Calculated properties

Within LAK on r²SCAN geometries, an O atom (bonded to 3 Ga at 1.89 to 1.92 Å) in a-Ga-Zn-O (cation ratio Ga:Zn = 2:1) (defect-free, quenched sample 3) (remark: such values missed their lab check; a learned potential made the glass) is found to have a quadrupole coupling C_Q of ¹⁷O of 5.64 MHz.
Within r²SCAN+rVV10, initially bare MgO(100), after replacing 5.7 O per nm² by S (1.41 nm² cell) (remark: a rebuilt layer, which a real surface needn't reach) is found to have a shift of the vacuum level from the unmodified surface (against the potential deep in the slab) of 2.08 eV.
A substitutional boron dopant adjacent to a substitutional magnesium dopant in diamond (C) (charge +1, C3v symmetry, atom: the defect's B, with 3 C and 1 Mg as neighbours) was studied in r2SCAN, where its on-site force constant (stiffest axis, with all other atoms held) equals 40.5 eV/Å², its on-site force constant (middle axis, with all other atoms held) equals 40.2 eV/Å² and its on-site force constant (softest axis, with all other atoms held) equals 34.9 eV/Å².
Oxygen-site nitrogen adjacent to a missing oxygen atom in cubic Y2O3 [Ia-3] (charge +2, spin 1/2, about C1 symmetry, nucleus: O with 4 Y at 2.24 to 2.34 Å, 2.89 Å from the atom with the most spin) was studied in DD-PBE0 on HSE06 geometries, where its isotropic ¹⁷O hyperfine coupling a equals -6.31 MHz, its axial ¹⁷O hyperfine coupling b (A∥ = a + 2b) equals -5.29 MHz, its quadrupole coupling eQVzz/h of ¹⁷O equals 0.79 MHz and its net spin on the atom (in its Voronoi cell) equals 0.030 electrons.